DFT results

DFT (LDA) gives Zr2SiGeTeSe [Pmm2] (remark: doubtful: it includes the strain energy of another functional's geometry) an energy of mixing ΔE$_{mix}$ (reference states: Zr$_{2}$Si$_{2}$TeSe and Zr$_{2}$Ge$_{2}$TeSe, both in space group P4mm) of 5.017 meV atom⁻¹.